First-principles data

Q: What does LDA give for the (0 0 1) face of GaScMg in Pnma, no. 62 (d_slab = 12.4 Å)?
A: The calculated energy band gap is 0.00 eV.

Task: estimate the PBEsol result for the (110) surface of Co5Pd in P4/mmm (7.2 Å film).
Answer: mean NN distance 2.377 Å, distance between the top and bottom atomic planes of the slab 5.816 Å and shortest nearest-neighbor distance 2.324 Å